Computed values

## 9R-BaRuO3 (space group R-3m, rhombohedral), uniaxial ε_[0001] = +1.6%, ε_⊥ = 0
HSE12s+SOC results
strain energy: 2.627 meV per atom
applied uniaxial stress (σ > 0 for tension): 3.824 GPa

## CaGeO3 perovskite (space group Pnma, orthorhombic), -0.75% (100) biaxial strain
DFT (r2SCAN) results
strain energy: 1.479 meV per atom
average of the two in-plane principal stresses (tension taken as positive): -3.093 GPa

## Ag (space group Fm-3m), +0.75% biaxial strain in the (110) plane
PET-OMAD-S (machine-learned potential) results
strain energy: 1.024 meV per atom
average of the two in-plane principal stresses (tension taken as positive): 1.296 GPa

## In3AlNP3 (space group Cm, monoclinic), +1.8% [001]/[010] shear strain
r2SCAN+D3(BJ)-ATM results
strain energy: 0.902 meV per atom
shearing stress: 0.765 GPa

## alpha-Ga2O3 (space group R-3c), -3.6% biaxial strain in the (10-10) plane
SevenNet-0 (machine-learned potential) results
strain energy: 27.04 meV per atom
average of the two in-plane principal stresses (tension taken as positive): -12.29 GPa

## Zn2CdHgS3Se (space group Pm, monoclinic), +1.2% (001) biaxial strain
Stillinger-Weber (force field) results
strain energy: 2.529 meV per atom
average of the two in-plane principal stresses (tension taken as positive): 1.443 GPa

## SrCu2SiS4 (space group I-42m, tetragonal), +1.2% (001) biaxial strain
DFT (r2SCAN) results
strain energy: 1.433 meV per atom
average of the two in-plane principal stresses (tension taken as positive): 0.990 GPa

## InGaAl2N4 (space group P-42m, tetragonal), +1.6% (110) biaxial strain
DFT (r2SCAN) results
strain energy: 7.072 meV per atom
average of the two in-plane principal stresses (tension taken as positive): 6.103 GPa

## Nb3Pd2 (space group I4/mmm, tetragonal), +3% (001) biaxial strain
PET-OMat-S (machine-learned potential) results
strain energy: 24.21 meV per atom
average of the two in-plane principal stresses (tension taken as positive): 6.918 GPa

## CuBC4N4 (space group P-43m, cubic), -2.4% (001) biaxial strain
PET-MAD-S 1.6 (machine-learned potential) results
strain energy: 0.623 meV per atom
average of the two in-plane principal stresses (tension taken as positive): -0.286 GPa

## Ca2PtAuP2 (space group P-6m2), +4.5% biaxial strain in the (001) plane
SevenNet-0 (machine-learned potential) results
strain energy: 16.11 meV per atom
average of the two in-plane principal stresses (tension taken as positive): 2.796 GPa

## Li2PtO3 (space group C2/m), +2.25% uniaxial strain along [100], other dimensions held
DFT (r2SCAN) results
strain energy: 3.310 meV per atom
applied uniaxial stress (σ > 0 for tension): 5.011 GPa

## MgCdSeS (space group Pmm2, orthorhombic), -0.75% (001) biaxial strain
r2SCAN+D4 results
strain energy: 1.056 meV per atom
average of the two in-plane principal stresses (tension taken as positive): -1.126 GPa

## MgSiO3 ilmenite, uniaxial ε_[0001] = +4.5%, ε_⊥ = 0
SOGGA results
strain energy: 17.50 meV per atom
applied uniaxial stress (σ > 0 for tension): 14.05 GPa

## C (space group Fd-3m), -1% uniaxial strain along [110]
AIREBO (force field) results
strain energy: 2.409 meV per atom
applied uniaxial stress (σ > 0 for tension): -13.84 GPa

## ScGaN2 (space group R-3m), +2% uniaxial strain along [0001]
PET-OMat-S+D3(BJ) (machine-learned potential) results
strain energy: 4.544 meV per atom
applied uniaxial stress (σ > 0 for tension): 7.032 GPa